Computed values

[PBEsol ΔSCF on r2SCAN+rVV10 geometries] clean Pt(111), Al atom (in CH3Al; bonded to C, and to 3 Pt of the surface) of reacted AlMe3 (split into CH3Al (on Pt) and 2 × CH3 (on Pt)), at a coverage of 0.94/nm² (remark: not checked against measurements; other products may be lower): core-level Al 2p3/2 binding-energy shift (relative to Al bonded to 3 C in gaseous AlMe3, after adding the adsorbate-free surface's work function) = -1.06 eV
[r2SCAN ΔSCF on r2SCAN+rVV10 geometries] monoclinic HfO2(-111) fluorinated to 18.3 F atoms/nm², Al atom (bonded to O and 2 C, and to F of the surface) of intact adsorbed AlMe2(OiPr), at a coverage of 0.76/nm² (remark: not checked against measurements; the surface is metastable, as it has a lower form; a bond of the surface opens): Al 2p3/2 core-level shift relative to Al bonded to O and 2 C in gas-phase AlMe2(OiPr) = 0.86 eV, initial-state part of the Al 2p3/2 shift (relative to Al bonded to O and 2 C in gaseous AlMe2(OiPr)) = 1.79 eV, final-state shift ΔEf of the Al 2p3/2 level relative to Al bonded to O and 2 C in gaseous Me2Al(O-i-Pr) = -0.93 eV
[HSE06 ΔSCF on r2SCAN+rVV10 geometries] AlN(0001) with 0.75 F per top-layer Al atom, surface Al atom (bonded to 3 N and F; 1.8 Å below the adsorbate-free surface's top heavy atom; one of 2 alike) beside intact adsorbed H2S, at a coverage of 1.00/nm² (remark: its lab check passed, but had no case like this; the slab has an unscreened polarization field; the slab's own field lowers the top's lines by roughly 0.55 eV against the substrate's; a bond of the surface opens): aluminum 2p3/2 core-electron binding energy shift (ΔCEBE) from the same level in the substrate = 0.93 eV
[PBEsol ΔSCF on r2SCAN+rVV10 geometries] amorphous Al2O3 with 7.2 F per nm², Al atom (bonded to O and 2 C, and to F of the surface) of intact adsorbed AlMe2(OiPr), coverage 0.90 per nm² (remark: not checked against measurements; one small patch, and a learned potential made the glass; the surface is metastable, as it has a lower form; a bond of the surface opens): Al 2p3/2 core-level shift relative to Al bonded to O and 2 C in gas-phase AlMe2(OiPr) = 0.34 eV
[PBEsol ΔSCF on r2SCAN+rVV10 geometries] clean Al(111), Al atom (in AlCl2; bonded to 2 Cl, and to 2 Al of the surface) of the adsorbed product of the step AlCl3 → AlCl2* + Cl*, at a coverage of 0.91/nm² (remark: not checked against measurements; the product may have lower forms): XPS chemical shift of Al 2p3/2 vs. Al bonded to 3 Cl in AlCl3(g) (adsorbate-free surface work function added) = -4.90 eV
[RPBE ΔSCF on r2SCAN+rVV10 geometries] NiAl(110) (clean surface), surface Al atom (bonded to 6 Ni and 2 Al, and to N of the adsorbate; 0.2 Å above the adsorbate-free surface's top heavy atom) beside intact adsorbed EtNH2, at a coverage of 1.08/nm² (remark: its lab check passed, but had no case like this): aluminum 2p3/2 core-electron binding energy shift (ΔCEBE) from the same level in the substrate = 0.31 eV
[PBEsol ΔSCF on r2SCAN+rVV10 geometries] OH/H-terminated Si0.5Ge0.5(100) (OH on Si and H on Ge of each dimer, alternating sides along the row), Al atom (bonded to 3 Cl, and to O of the surface) of intact adsorbed AlCl3, at a coverage of 0.82/nm² (remark: not checked against measurements; one random arrangement of the alloy): Al 2p3/2 chemical shift referenced to the aluminum atom bonded to 3 Cl in the free AlCl3 molecule = -2.75 eV
[r2SCAN ΔSCF on r2SCAN+rVV10 geometries] Cl/Si(100)-(2×1) (1 ML, one Cl per dimer atom), Al atom (in CH4Al; bonded to H and C, and to 2 Cl of the surface) of reacted AlHMe2 (split into CH4AlCl (with Cl from the slab, on Cl) and CH3 (on Si)), at a coverage of 0.85/nm² (remark: not checked against measurements; other products may be lower): core-level Al 2p3/2 binding-energy shift (relative to Al bonded to H and 2 C in gaseous AlHMe2) = -0.94 eV, initial-state part of the Al 2p3/2 shift (relative to Al bonded to H and 2 C in gaseous AlHMe2) = 0.75 eV, final-state (screening) part of the Al 2p3/2 shift (relative to Al bonded to H and 2 C in gaseous AlHMe2) = -1.69 eV
[RPBE ΔSCF on r2SCAN+rVV10 geometries] clean Ag(111), Al atom (in C2H6Al; bonded to 2 C, and to 3 Ag of the surface) of the adsorbed product of the step AlMe3 → AlMe2* + Me*, at a coverage of 0.87/nm² (remark: not checked against measurements; the product may have lower forms): core-level Al 2p3/2 binding-energy shift (relative to Al bonded to 3 C in gaseous AlMe3, after adding the adsorbate-free surface's work function) = -2.23 eV
[r2SCAN ΔSCF on r2SCAN+rVV10 geometries] amorphous InGaZnO4 surface at a coverage of 6.9 OH per nm², Al atom (in AlCl; bonded to Cl, and to 3 O of the surface) of the adsorbed product of the step O-H* + O-AlMeCl* → (O)2AlCl* + CH4 (earlier: AlMe2Cl monomer binds at O-H and loses Me as CH4), at a coverage of 0.86/nm² (remark: not checked against measurements; one small patch, and a learned potential made the glass; the surface is metastable, as it has a lower form; the product may have lower forms): ΔBE(Al 2p3/2) vs. Al bonded to 2 C and Cl in AlMe2Cl(g) = -2.05 eV, ΔEIS(Al 2p3/2) vs. Al bonded to 2 C and Cl in gaseous AlMe2Cl = -0.92 eV, Al 2p3/2 core-level shift, final-state (screening) term, referenced to Al bound to 2 C and Cl in gaseous Al(CH3)2Cl = -1.13 eV
[PBEsol ΔSCF on r2SCAN+rVV10 geometries] bare RuAl(110), surface Al atom (bonded to 6 Ru and 3 Al, and to C and 2 Co of the adsorbate; level with the adsorbate-free surface's top heavy atom) beside intact adsorbed dicobalt hexacarbonyl tert-butylacetylene, coverage 1.00 per nm² (remark: its lab check passed, but had no case like this; partly dissociated, with a bond stretched by over 18%; at best metastable, as a reacted form is lower): aluminum 2p3/2 core-electron binding energy shift (ΔCEBE) from the same level in the substrate = 0.48 eV